Simulation summary

At the DFT (LDA) level, SbFeO₃ in P4mm, No. 99 shows a maximum local spin moment of 3.327 μB.

At the vdW-DF2 level, Sr₃Ni₂O₅ in Immm, No. 71 ((100) in-plane biaxial strain of -2.4%) shows a maximum local spin moment of 0.350 μB, a strain energy Es of 13.77 meV atom⁻¹ and a mean biaxial stress (tension positive) of -6.648 GPa.